{"formula": "C₁₈H₁₂BrN₅O", "sg": "No. 2", "xc": "r²SCAN+rVV10", "⟨V_Bader⟩(C) [Å3]": 9.8, "⟨V_Bader⟩(H) [Å3]": 6.2, "⟨V_Bader⟩(O) [Å3]": 17.2, "⟨V_Bader⟩(N) [Å3]": 14.8, "⟨V_Bader⟩(Br) [Å3]": 35.7}